First-principles data

| compound | symmetry | functional | remark | highest optical phonon frequency at Γ [cm-1] |
|---|---|---|---|---|
| monoclinic F6SSr | C2/m | GGA-PBEsol | without LO-TO splitting | 569 |